First-principles data

At the r2SCAN+rVV10 shifted to the HSE06 gap level, Ca4Te3S in P2/c shows a theoretical absorption onset relative to the band gap of 0.99 eV, a photon energy hν at the 10 per micron onset of direct absorption of 3.46 eV, an α_dir(589 nm) of 0.00 per μm and a maximum theoretical PV efficiency for a 0.5-micrometer-thick absorber (direct absorption only) of 1.8 %.
At the r2SCAN + spin-orbit coupling level, C11H13Cl2N3O8 in No. 4 shows a SOC-induced valence-band spin splitting of 0.00 meV and a conduction-band spin splitting of 0.00 meV.
According to DFT-r2SCAN, Y5Ir4Pd in No. 123 has a density of states at the Fermi level of 0.35 per eV per atom.
At the DFT-r2SCAN level, Mn2VAl in No. 123 shows a shear elastic modulus of 85.8 GPa, an E-modulus of 204 GPa, a Poisson ratio (ν) of 0.19, a ρ of 5.60 g/cc, an inverse volume compressibility of 108 GPa and a Ranganathan–Ostoja-Starzewski anisotropy index of 1.1.